Compound; System; Functional; Remark; Desorption energy [eV]
otherwise clean AlAs(001)-c(4×4)β; reaction CH3* → CH3(g) (desorption of a radical) at a surface As atom, a neighbouring As bears nothing, the dimer is the middle one of its block, 1.28 nm² cell; r2SCAN+rVV10; not checked against measurements; 1.20